Calculated properties

DFT (PBEsol) predicts that AgPt (P4/mmm) (remark: doubtful: the cell and its end members may not have kept one structure) has an alloy formation energy referenced to the Fm-3m phases of platinum and silver of 61.30 meV per atom.